| compound | space group | case | experimental value | functional | result |
|---|---|---|---|---|---|
| titanium dioxide (TiO₂) | P3₂21 | +1.6% biaxial strain parallel to (0001), zero out-of-plane strain | unstrained TiO2 (anatase, I41/amd): smallest direct gap 3.5 eV | rev-vdW-DF2 | calculated smallest direct gap 3.263 eV |
| LiRu₃S₆ | P3̄m1 | - | - | PBE+D3(BJ) | formation enthalpy -0.50 eV atom⁻¹ |